Calculated properties

We ran rev-vdW-DF2 on SiClI adsorbed on the Co/Si-terminated CoSi2(110) surface and found that its shortest Si–Co bond length between adsorbate and surface is 2.19 Å, its shortest Si(adsorbate)–Si(surface) bond length is 2.41 Å, its shortest I–Co bond length between adsorbate and surface is 2.67 Å, its intra-adsorbate Cl–Si bond length is 2.07 Å and its intra-adsorbate Si–I bond length is 2.66 Å.